Computed values

silicon carbide (SiC) (P42/mnm) was studied in SevenNet-l3i5 (machine-learned potential), where its structural energy difference relative to the P63mc form equals 44.44 meV per atom.